First-principles data

GGA-PBEsol run on Hg2 Te7 Zn5 (I-4m2), neutral Te antisite on the Zn site (Te_Zn) (site 2 of 3), 28-atom host supercell, chemical potentials taken from the elemental phases finished: E_f = 2.33 eV
PET-OMat-S (machine-learned potential) run on B1 S3 Y4 (Cmmm) finished: K0 = 85 GPa
HSE06@PBE run on Mo1 S1 Se3 W1 (Pm), isolated sheet, 1 layer thick (remark: doubtful) finished: electron affinity (EA) = 3.65 eV
LDA run on Ag4Cu (R-3m), (10-11) surface, 9.8 Å film (remark: doubtful: it includes the strain energy of another functional's geometry) finished: γ_surf = 1.38 J/m^2
HISS run on Ni4 Sn2 Y1 Zn1 (R-3m), (11-20) slab, slab thickness = 10.5 Å finished: theoretical E_gap = 0.00 eV
GGA-PBEsol run on TiPt (Pnma) finished: theoretical E_gap = 0.00 eV
TM run on C8 Hf1 Mo4 Ti3 (P-1), N-on-C substitution (N_C) (site 2 of 3), sublattice concentration 1/24 (remark: doubtful: it includes the strain energy of another functional's geometry) finished: substitution energy = -1.35 eV
LDA run on K2 S4 Sr1 Zn2 (C2/m), Sb-on-S substitution (Sb_S) (3-fold site), sublattice concentration 1/24 finished: total magnetic moment per cell = 1 Bohr magnetons, largest atomic spin magnetic moment = 0.517 Bohr magnetons
GGA-PBEsol run on Ge1 Pd2 (P31m), Pt-on-Ge substitution (Pt_Ge) (site 2 of 2), sublattice concentration 1/9 (remark: doubtful: it relaxed to a cell whose proportions differ from the given one's by over 8%) finished: substitution energy = 2.17 eV
SevenNet-0 (machine-learned potential) run on Au2 Ca3 Ga7 (C2/m), Sc-on-Ca substitution (Sc_Ca) (16-fold site), sublattice concentration 1/9 finished: substitution energy = 0.14 eV
r²SCAN run on O6 Pd3 Zn1 (Cmmm), Cu-on-Zn substitution (Cu_Zn), sublattice concentration 1/4 finished: cell parameter a = 7.126 Å, b-axis lattice constant = 9.901 Å, lattice constant c = 3.106 Å, ⟨d⟩ from the doped site to its 8 NNs = 2.272 Å, relative variation of the volume per atom = -0.093 %
MACE-MPA-0 (machine-learned potential) run on As1 Au1 Te4 (C2/m), neutral native Te interstitial (Te_i), 36-atom host supercell, chemical potentials taken from the elemental phases finished: E_f = 1.64 eV